Calculated properties

Formula & Method & Shortest adatom–Au bond length at the saddle point of the hop with the lowest activation energy [Å] & Height above the topmost atom of the clean surface at the saddle point of the lowest-barrier hop [Å] & net atomic charge from Bader analysis at the saddle of the easiest hop [e] & Absolute Hirshfeld spin moment of the adatom at the saddle point of the easiest hop [μ_B] \\
\hline
single Cl atom adsorbed on Au(111) & r2SCAN+rVV10 & 2.58 & 2.04 & -0.45 & 0.00 \\